Calculated properties

Task: estimate the r²SCAN result for the (001) surface of NbCo3 (Pmmn) (9.0 Å film).
Answer: net magnetic moment μ 0.64 Bohr magnetons per atom

Task: estimate the PBEsol+D3(BJ) result for a silver dopant on a copper site in auricupride (Cu3Au) (1 in 24) (remark: doubtful: it includes the strain energy of another functional's geometry).
Answer: ΔE_sub 0.35 eV

Q: What does r²SCAN give for a neutral zinc vacancy in ZnYGeN3 (Cc) (36-atom cell)?
A: The total spin moment ms of the cell is 2 μB and the largest single-site spin moment (m_max) is 0.594 μB.

Q: What does r²SCAN give for SrCaPt2Al6 (Amm2)?
A: The mass per unit volume is 5.585 g cm⁻³, the average nearest-neighbor distance is 2.641 Å, the lattice parameter a is 6.087 Å, the lattice constant b is 6.084 Å, the cell length c is 10.91 Å and the avg. distance from Sr to its 16 NNs is 3.385 Å.

Task: estimate the PBEsol result for the (100) surface of Ag4Cu (P4/nmm) (7.1 Å film).
Answer: work function φ 4.33 eV

Task: estimate the LDA result for Ag substituting for Mg in rock-salt MgSe (Fm-3m) (1 in 27).
Answer: calculated largest gap near EF 1.319 eV and calculated energy gap between occupied and unoccupied states 0.000 eV
As measured, undoped MgSe (zinc blende, F-43m) has a band gap of 4.05 eV (300 K).

Q: What does r²SCAN give for Sc substituting for Ti in TiRhCu2 (I4/mmm) (1 in 9)?
A: The density of states within about 0.4 eV of the Fermi energy is 0.368 states/eV per atom.

Task: estimate the r2SCAN+D3(BJ) result for the (100) surface plane of yttrium germanide Y3Ge2 (P4/mbm) (11.3 Å film).
Answer: work function φ 3.09 eV

Task: estimate the OFR2 result for MgRu2B2 (P4/mbm).
Answer: density of states within about 0.4 eV of the Fermi energy 0.398 states/eV per atom

Task: estimate the r²SCAN result for a neutral tin-on-germanium antisite (site 3 of 3) in SnGe3Si12 (Cm) (48-atom cell, from the pure elements).
Answer: defect formation enthalpy ΔHf 0.52 eV

Q: What does rVV10 give for a sheet of ScHf3Te8 (C2/m) (1 layer)?
A: The calculated bandgap energy is 0.00 eV.

Task: estimate the HSE06 result for the (100) surface of CaZn2Si2 (I4/mmm) (6.3 Å film).
Answer: calculated bandgap energy 0.00 eV

Q: What does optPBE-vdW give for a 2D slab of SiSb2Te4 (R-3m) (2 layers)?
A: The conduction-band effective mass is 0.08 m0.

Task: estimate the r²SCAN result for the rhodium gallium sulfide Rh5GaS8 (F222).
Answer: density of states within about 0.4 eV of the Fermi energy 0.330 states/eV per atom

Task: estimate the HSE06 result for the (101) surface plane of NiAuSn4 intermetallic (P4/mmm) (11.2 Å film) (remark: doubtful).
Answer: density of states within about 0.2 eV of the Fermi energy 0.359 states/eV per atom

Q: What does PET-OMAD-S (machine-learned potential) give for the (100) surface plane of B3N2P (I-4m2) (6.9 Å film)?
A: The surface energy is 1.38 J m-2.

Task: estimate the LDA result for the (010) surface plane of cadmium mercury selenide Cd3HgSe4 (Pmn21) (14.9 Å film).
Answer: surface energy 0.32 J m-2

Q: What does HSE06 give for Hf substituting for Zr (13-fold site) in Zr4MoIn3 (P4/mmm) (1 in 16)?
A: The density of states within about 0.4 eV of the Fermi energy is 0.496 states/eV per atom.

Task: estimate the HSE12s result for Ba2AgO4 (I4/mmm).
Answer: density of states within about 0.2 eV of the Fermi energy 0.062 states/eV per atom

Task: estimate the PBEsol result for an yttrium dopant on a hafnium site (6-fold site) in hafnium nickel silicide Hf3Ni4Si4 (Immm) (1 in 9).
Answer: density of states within about 0.4 eV of the Fermi energy 0.408 states/eV per atom

Q: What does B3LYP give for a phosphorus dopant on an oxygen site (site 3 of 6) in cadmium indium oxide Cd3In2O6 (R3m) (5.56% P)?
A: The calculated largest gap near EF is 1.179 eV, the calculated energy gap between occupied and unoccupied states is 1.179 eV, the total spin moment ms of the cell is 1 μB and the largest single-site spin moment (m_max) is 0.419 μB.

Q: What does r²SCAN give for a neutral native phosphorus interstitial in Ni2YGeP (I4mm) (25-atom cell)?
A: The density of states within about 0.4 eV of the Fermi energy is 0.405 states/eV per atom.

Task: estimate the r²SCAN result for Y6AuAg5 intermetallic (P2/m).
Answer: volume 23.6 A^3/atom

Q: What does HSE03 give for a 2D slab of BiSbTe3 (R3m) (2 layers) (remark: doubtful)?
A: The valence band maximum below the vacuum level is 5.17 eV.